Calculated properties

Compound, System, Theory, Remark, Result
β-Si3N4(0001) surface with 6.0 NH2 and 6.0 NH groups per nm², "F atom (in F5Mo; bonded to Mo; 4.0 Å above the adsorbate-free surface's top heavy atom) of reacted MoF6 (split into F5H2MoN (with NH2 from the slab, with no bond to the surface) and F (on Si)), coverage 0.67 per nm²", HSE06 ΔSCF on r2SCAN+rVV10 geometries, "its lab check passed, but had no case like this; other products may be lower; less sure, as electrons probably drifted into a level that the hole pulls down; a charge-transfer final state, so the main line may lie higher", "core-level F 1s binding energy (from the vacuum level of the adsorbate-free surface, calibrated to one measured line) 688.49 eV"
hydrogen-terminated 4H-SiC(0001) with one Si-H bond per top-layer Si atom, "etch step (*C)3SiH + CF3(g) → (*C)3Si• + CHF3(g) (CF3• taking H), 0.98 nm² cell", r2SCAN+rVV10, on the hexagonally stacked one of this polytype's two terraces, "theoretical gap of the thin slab with its surface states (before the step) 2.84 eV; theoretical gap of the thin slab with its surface states (at the transition state) 1.95 eV; theoretical gap of the thin slab with its surface states (after the step, with any gaseous product gone) 1.73 eV"
bare Ru(0001), "RuO4 adsorbed on a full inhibitor layer of acetic acid (bound by AcOH → C2H3O2* + ½ H2; 7.6 per nm²), 1.57 nm² cell", transition-state theory on rev-vdW-DF2//r2SCAN+rVV10, "not checked against measurements; each molecule is taken to wait as the bound ion; the adsorbed precursor is ionized, so this holds only at about one per cell; with estimated vibrations", Arrhenius activation energy of molecular desorption (250 °C) 0.93 eV; log10 of the rate constant of molecular desorption in s⁻¹ (150 °C) 4.3; log10 of the rate constant of molecular desorption in s⁻¹ (250 °C) 6.5; log10 of the rate constant of molecular desorption in s⁻¹ (350 °C) 7.9
rhombohedral-stacked MoS2 bilayer in the AbA BcB configuration, "under a vertical pressure of 4 GPa, sites lettered from the bottom, anions in capitals", rev-vdW-DF2 with spin-orbit coupling, not checked against measurements, splitting of the top two valence bands at K 126 meV; mean electrostatic potential at the upper layer's atoms minus the lower's -108.7 mV
AlH2(iPr-amd) adsorbed on Co(0001), "iPr-amd: N,N'-diisopropylacetamidinate", detailed balance with unit sticking on optB88-vdW//rev-vdW-DF2, the same calculation in rev-vdW-DF2 missed its lab check on binding energies, log10 of the desorption rate constant in s⁻¹ (200 °C) -2.7; log10 of the desorption rate constant in s⁻¹ (300 °C) 1.2; log10 of the desorption rate constant in s⁻¹ (400 °C) 4.0
(101)-oriented alpha-cristobalite SiO2 with 4.9 surface NH2 sites per nm², "cell's unreacted N-H bonds (10, held in place) around the step N-H* + Hf(NEtMe)4 → N-Hf(NEtMe)3* + HNEtMe, 1.6 nm² cell", PBEsol Born charges, "not checked against measurements; one of several forms of this termination; rough, from few k-points", "summed infrared intensity of their stretches (before the step, field normal to the surface) 49 km/mol"
nitrogen incorporated in place of oxygen in an amorphous In-Ga-O network (In-to-Ga ratio of 1 to 2), "at an O site originally bonded to Ga at 1.93 Å, Ga at 1.95 Å, Ga at 1.97 Å, In at 2.15 Å", HISS, "a learned potential made the glass; not checked against measurements, and a related check on crystals missed; one site in one model; may include the glass's own relaxation; includes a lasting rearrangement of the glass", transition level below conduction band (+1/-1) 1.16 eV; transition level above valence band (+1/-1) 2.79 eV
oxygen vacancy in 5:1:6 amorphous In-Ga-Zn oxide (In:Ga:Zn cation ratio), mean over O sites bonded to 1 Ga + 2 Zn, r²SCAN, a learned potential made the glass; not checked against measurements, energy relative to the average O site (charge +2) 0.31 eV
amorphous In-Zn mixed oxide with a molar In-to-Zn ratio of 1:5, "O atom (bonded to 1 In and 3 Zn at 1.96 to 2.23 Å) (the higher in coupling of 2 such), defect-free, quenched sample 2", HSE06 on r2SCAN geometries, such values missed their lab check; a learned potential made the glass, quadrupole coupling C_Q of ¹⁷O -3.08 MHz
"SiF(ads) layer on TiSi(210) (Si-term., b < c < a)", 0.97 nm² cell, rev-vdW-DF2, not checked against measurements, "mean formation energy per adsorbate (1.0 per nm², against HF(g), SiH4(g) and H2(g)) -1.12 eV; mean formation energy per adsorbate (6.2 per nm², against HF(g), SiH4(g) and H2(g)) -1.54 eV; mean formation energy per adsorbate (8.2 per nm², against HF(g), SiH4(g) and H2(g)) -1.50 eV; mean formation energy per adsorbate (10.3 per nm², against HF(g), SiH4(g) and H2(g)) -1.47 eV; mean formation energy per adsorbate (12.3 per nm², against HF(g), SiH4(g) and H2(g)) -1.36 eV; mean formation energy per adsorbate (13.3 per nm², against HF(g), SiH4(g) and H2(g)) -1.25 eV"
hydrogen transfer from adsorbed CH2N to the Si-terminated HfSi(210) surface (b < c < a setting) to form adsorbed HCN, -, optB88-vdW//rev-vdW-DF2, not checked against measurements, reaction energy (each species adsorbed separately) 0.73 eV
gaseous FeF2(CO), name: carbonyldifluoroiron, ωB97X-D3(BJ), -, zero-point energy 0.279 eV; lowest harmonic wavenumber 42 cm-1; highest harmonic wavenumber 2288 cm-1
amorphous In-Ga mixed oxide with a molar In-to-Ga ratio of 1:1, "In atom (bonded to 5 O; 3.72 Å from the defect) at interstitial H (charge -1; as H on metal; nearest metals Ga at 1.7 Å, In at 2.0 Å, Ga at 2.7 Å, In at 3.3 Å and In at 3.3 Å)", LAK on r2SCAN geometries, "such values missed their lab check, which had only other elements; a learned potential made the glass; usually not the lowest form at this charge", quadrupole coupling C_Q of ¹¹⁵In 242 MHz
intermediate in the aqueous cleavage of the Si-O bond of Si(OSiH3)2(CH3)-OSiH3 (a cluster model of a low-k organosilicate) by acid hydrolysis with H3O⁺, "3 further explicit waters, etchant at 1 mol/L, associative path; at this point: adduct", ωB97M-V/SMD//B3LYP-D4, -, Si-O Wiberg bond order (bond to the leaving group) 0.27; intrinsic atomic orbital charge on the central Si 1.79 e; intrinsic atomic orbital charge on the leaving O -0.85 e
c-BAs, "zinc interstitial defect (Zn_i), with the pure elements as reservoirs", r2SCAN with HSE06 band edges, a lower state may be missing; not checked against measurements, formation energy with Fermi level in mid gap 5.64 eV; most stable charge with Fermi level in mid gap 2 e
the gas-phase reaction SiCl3(NHMe) → SiHCl3 + HN=CH2, -, transition-state theory on r2SCAN-D4//PBE0-D3(BJ), not checked against measurements, log10 of the high-pressure rate constant in s⁻¹ (200 °C) -23.0; log10 of the high-pressure rate constant in s⁻¹ (300 °C) -16.8; log10 of the high-pressure rate constant in s⁻¹ (400 °C) -12.4
an adatom of Al on free-standing monolayer 1T-HfSe2, -, r2SCAN+rVV10, such values missed their lab check, transition level above valence band (+2/+1) -0.02 eV; transition level below conduction band (+2/+1) 0.98 eV; transition level relative to the vacuum level (+2/+1) -5.92 eV
W_Ga accompanied by added H near the interface of an a-SiO2 layer on a-InGaZnO4 (model #2), 4.0 Å into the amorphous InGaZnO4 from interface 1, r²SCAN, one site in one model; shallow levels aren't counted, stable charge across the gap of amorphous InGaZnO4 4 e
Al substituted for Ti at the (113) twin boundary in TiSi2 (C54 structure), "2.79 solute atoms per nm², with a the shortest axis and c the longest", r2SCAN + Landauer transport, this method missed its lab check on pure metals' clean boundaries; may not be converged, specific resistance added to the clean boundary's 0.39 fΩ m²; specific resistance 2.06 fΩ m²; mean electron reflection probability 55.3 %; Landauer conductance per area 0.2682 ×10¹⁵ S/m²
N(CH3)3 adsorbed on Pt(111), -, r2SCAN+rVV10//rev-vdW-DF2, the same calculation in rev-vdW-DF2 missed its lab check on binding energies, harmonic free energy of adsorption at 10 Pa (200 °C) -0.40 eV; harmonic free energy of adsorption at 10 Pa (300 °C) -0.14 eV; harmonic free energy of adsorption at 10 Pa (400 °C) 0.12 eV
thiophene adsorbed on bare W(110), "coverage 0.88 per nm², intact", r2SCAN+rVV10, "this method missed its lab check; at best metastable, as a reacted form is lower in r2SCAN+rVV10", adsorption energy (negative if bound) -3.07 eV
SrRuO3/t-PbTiO3 (P4mm)/SrRuO3 (001) junction with SrO-terminated electrodes at zero bias (short circuit), "17 cation planes thick, ending in TiO2, cubic perovskite SrRuO3 strained to fit the film, abrupt single-domain model, planes counted from the interface that the polarization points away from", r2SCAN+rVV10, not checked against measurements, density of states at the Fermi level in cation plane 7 4.4e-07 per eV per cation; density of states at the Fermi level in cation plane 8 6.8e-08 per eV per cation; density of states at the Fermi level in cation plane 9 1.9e-07 per eV per cation; density of states at the Fermi level in cation plane 10 4.2e-08 per eV per cation; density of states at the Fermi level in cation plane 11 2.5e-06 per eV per cation; density of states at the Fermi level in cation plane 12 8.2e-07 per eV per cation
wurtzite-phase AlN(0001) layer between two tantalum (110) contacts held at the same potential, "8 cation planes thick, bcc Ta strained to fit the film, abrupt single-domain model, planes counted from the interface that the polarization points away from", r2SCAN+rVV10, not checked against measurements, out-of-plane polar cation-anion offset in cation plane 7 0.60 Å; out-of-plane polar cation-anion offset in cation plane 8 0.63 Å
the gas-phase ion-pair formation e⁻ + GaH3(C2H4) → GaH3⁻ + C2H4⁺ + e⁻, -, B2GP-PLYP-D3(BJ)//ωB97X-D3(BJ), not checked against measurements, thermochemical threshold energy at 0 K 10.41 eV
bare (100) face of Si with tilted dimers in p(2×2) periodicity, "recoil ejection of Si from the surface, kick along the outward normal to the Si atom, which has 4 Si-Si bonds to the surface and lies 1.46 Å below the highest atom, 1.18 nm² cell at 0 K", r2SCAN molecular dynamics, this method missed its lab check on differences between elements' cohesive energies; it probably has to squeeze past another atom, threshold recoil energy 10.2 eV; ratio of the threshold recoil energy to the frozen-atom removal energy 1.26
oxidation of the Si–Ge bond in the SiGe cluster model Si(SiH3)2(OH)-GeH3 by H2O2 in aqueous solution, "3 further explicit waters, etchant at 1 mol/L, multistep oxidation", LC-ωPBE-D3(BJ)/SMD//B3LYP-D4, "this method missed its lab check; in ωB97M-V/SMD it lies below a neighboring minimum, so is no barrier from that side", "Gibbs energy of the first transition state relative to the separated reactants (Si-O forms and H transfer, 25 °C) 75.5 kJ/mol"
reaction NH3* + Cl* → NH2* + HCl* on Ni/Si-terminated NiSi(010) (axes b < a < c), -, r2SCAN+rVV10//rev-vdW-DF2, the same calculation in rev-vdW-DF2 missed its lab check; a lower minimum lies just before the saddle, activation barrier from the separately adsorbed reactants 1.54 eV
aqueous Si-O scission with HCl as the etching species (Si(OH)2F-OSiH3 cluster for SiO2), "3 further explicit waters, etchant at 1 mol/L, its parts already together, direct path with no adduct", DLPNO-CCSD(T)/CBS//B3LYP-D4 plus ωB97M-V/SMD solvation, this method missed its lab check, "Gibbs energy barrier at 25 °C (largest rise from the reactants or any minimum reached first) 86.4 kJ/mol; log10 of the Eyring rate per bond in s⁻¹ (25 °C, 1 mol/L of preassociated etchant) -2.3"
"the aqueous conversion of [Hf(C2H5NO2)(OH)4(H2O)] (distorted octahedral, singlet, ligand bound by 1 carboxyl O, protonated at amine N) to [Hf(C2H4NO2)(OH)3(H2O)2] (pentagonal bipyramidal, singlet, ligand bound by 1 amine N and 1 carboxyl O)", "balanced by liquid water; ligand, in any protonation state: glycinate", PBE0-D3(BJ)/SMD//B3LYP-D4 with no outer waters, not checked against measurements, standard Gibbs energy change at 25 °C 10.1 kJ/mol
reaction of [Si(OH)4] with HF in water to give [SiF(OH)3] and H2O, -, ωB97M-V/SMD//B3LYP-D4 with 12 explicit outer waters plus a DLPNO-CCSD(T) correction found without them, "not checked against measurements, and ωB97M-V/SMD's mean absolute error on binding constants is 1.8 log units", log10 of the equilibrium constant at 25 °C 2.7
single Sb atom on freestanding pristine monolayer 1T-HfS2, at the transition state for passing through, r2SCAN+rVV10, -, distance from the sheet's mid-plane 0.48 Å; Bader charge of Sb 0.23 e; Hirshfeld moment of Sb 0.18 μB; net spin moment 1 μB; shortest Sb-S distance 2.47 Å; shortest Sb-Hf distance 2.69 Å
the gas-phase dissociative ionization e⁻ + Ru(CO)3(NCMe) → Ru(CO)2(NCMe) + CO⁺ + 2 e⁻, NCMe: acetonitrile, PBE0-D3(BJ)//ωB97X-D3(BJ), not checked against measurements, thermochemical threshold energy at 0 K 15.77 eV